Computed values

Q: What does r2SCAN on r2SCAN+rVV10 geometries give for a surface Al atom (bonded to 4 O, and to O of the adsorbate; 1.1 Å below the adsorbate-free surface's top heavy atom) beside intact adsorbed Hf(MeCp)2Me(OMe) on amorphous Al2O3 with 7.2 OH per nm² (coverage 0.45 per nm²) (remark: one small patch, and a learned potential made the glass; the surface is metastable, as it has a lower form; a bond of the surface opens)?
A: The Al Bader charge (ground state) is 2.51 e and the Bader charge of Al with the core hole (hole charge included) is 2.96 e.